B4 zinc oxide, V_Zn, charge -1, spin 1/2, about Cs symmetry, nucleus: Zn with 4 O at 1.96 to 1.98 Å, 4.82 Å from the atom with the most spin, mean of 2 alike
functional: PBEsol on HSE06 geometries
remark: the isotropic part lacks core polarization
a_iso(⁶⁷Zn): -2.78 MHz
axial hyperfine parameter b(⁶⁷Zn) (where A∥ = a + 2b): 0.40 MHz